Calculated properties

With HSE06-D3(BJ)//r²SCAN+rVV10 with a ωB97M-V cluster correction, we obtain for the reaction SiH3Cl(g) → SiH3* + Cl* (dissociative adsorption) at the two atoms of one dimer (bare Ge and bare Ge) on otherwise Cl-covered Ge(001) with a (2×1) reconstruction (surface cell area 2.56 nm²) (remark: r2SCAN+rVV10 missed its lab check on barriers) an activation barrier (from the adsorbed state) of 0.76 eV, a transition-state energy (relative to the separated reactants) of -0.08 eV and a reverse barrier of 1.53 eV.